| formula | system | method | remark | log10 D_eff [cm²/s] (T = 100 °C, EF = CBM, trapping at q = 0) | log10 D_eff [cm²/s] (T = 200 °C, EF = CBM, trapping at q = 0) | log10 D_eff [cm²/s] (T = 300 °C, EF = CBM, trapping at q = 0) | log10 D_eff [cm²/s] (T = 400 °C, EF = CBM, trapping at q = 0) |
|---|---|---|---|---|---|---|---|
| oxygen vacancy in amorphous InGaZnO₄ (cooling rate 3 K/ps) | 168-atom sample no. 7 | r²SCAN + transition-state theory | a learned potential made the glass; not checked against measurements; the highest saddle's energy is only estimated | -19.6 | -16.1 | -13.9 | -12.3 |